First-principles data

Li₂FeTe₂ [P-4m2], -1% biaxial strain in the (001) plane
functional: DFT-PBE
remark: not the ground state
spin polarization near the Fermi level: -95.96 %
largest single-site spin moment (m_max): 3.318 μB
energy relative to the unstrained structure: 0.731 meV/atom
average in-plane stress (σ_xx + σ_yy)/2 (tensile > 0): -0.439 GPa

SnSiO₄ [P-6m2]
functional: SevenNet-0+D3(BJ) (machine-learned potential)
lowest optical phonon frequency at Γ (imaginary shown as negative): -114.3 1/cm

TlAsS₂ [R-3m]
functional: DFT-r2SCAN
remark: without LO-TO splitting
maximum zone-center phonon frequency (no LO-TO splitting): 265 1/cm

AlB₅N₆ [P3m1], -2% uniaxial strain along [1-100]
functional: GFN1-xTB (tight binding)
theoretical direct band gap: 0.635 eV

Pt₂CuAl [I-4m2]
functional: EAM (force field)
K_0: 209 GPa

4H-Ge [P6₃/mmc]
functional: DFT-PBE
K_0: 60 GPa
lab value: Ge (Fd-3m): bulk modulus 77.2 GPa

Rb₃BiCl₆ [Fm-3m], on the lattice of Cs3BiCl6
functional: rSCAN
theoretical band gap: 4.41 eV

HfZr₂TiO₈ [Pmm2]
functional: DFT-HSE06
theoretical band gap: 4.29 eV

Mn₂Co₂N [P4/mmm]
functional: WC
theoretical band gap: 0.00 eV

dolomite-type CaB₂SnO₆, -0.5% biaxial strain in the (10-10) plane
functional: DFT-PBE
theoretical direct band gap: 4.053 eV

InGa₂AlSe₆ [Cm]
functional: DFT-PBEsol
volumetric mass density: 5.337 g cm⁻³
mean nearest-neighbour distance: 2.459 Å
unit-cell parameter a: 16.65 Å
cell parameter along the b axis: 3.870 Å
c lattice constant: 7.455 Å
lattice parameter β (conventional cell): 102.0 degrees

La₆Mn₄Pd₁₃ [Im-3m]
functional: DFT-PBE
unit-cell parameter a: 9.821 Å

AuAg₃In₂ [P-6m2], on the lattice of AuCu3In2
functional: DFT-PBEsol
DOS within ~0.2 eV of E_F: 0.180 states/eV per atom

MnFe₂Co₄Ni₅ [Pmmm], +3.6% uniaxial strain along [001]
functional: MEAM (force field)
volume: 11.4 A^3/atom

GePbCSn [P3m1]
functional: rev-vdW-DF2
DOS within ~0.2 eV of E_F: 0.307 states/eV per atom

ZnGePAs [R3m], -1% biaxial strain in the (0001) plane
functional: DFT-PBE
DOS within ~0.2 eV of E_F: 0.223 states/eV per atom
average Fermi velocity: 4.471 10⁵ m/s
energy relative to the unstrained structure: 2.116 meV/atom
average in-plane stress (σ_xx + σ_yy)/2 (tensile > 0): -1.440 GPa

Ca₂LaCP [P4mm]
functional: rev-vdW-DF2
DOS within ~0.2 eV of E_F: 0.083 states/eV per atom

HfSiO4 [Cmmm]
functional: DFT-HSE06
theoretical band gap: 3.46 eV
lab value: HfSiO4 (amorphous): band gap 6.0 eV

beta-SnSe
functional: rev-vdW-DF2
remark: doubtful: the gap is so narrow that the bands may be inverted
average electron effective mass: 0.19 m_0

KLaHf₂Se₆ [P4/mmm]
functional: SevenNet-l3i5 (machine-learned potential)
formation enthalpy: -1.36 eV/atom

BiSbSeTe₂ [Imm2]
functional: rev-vdW-DF2
DOS within ~0.2 eV of E_F: 0.630 states/eV per atom

t-ZrO₂, +1.5% biaxial strain in the (110) plane, other dimensions held
functional: rigid-ion Morse (force field)
remark: doubtful
energy relative to the unstrained structure: 11.70 meV/atom
average in-plane stress (σ_xx + σ_yy)/2 (tensile > 0): 10.96 GPa

Al₂PAs [R3m]
functional: RPBE
volume: 22.8 A^3/atom

CsSbP2O8 [P-3], +1.6% uniaxial strain along [0001]
functional: GW (G0W0 from PBE)
theoretical direct band gap: 6.146 eV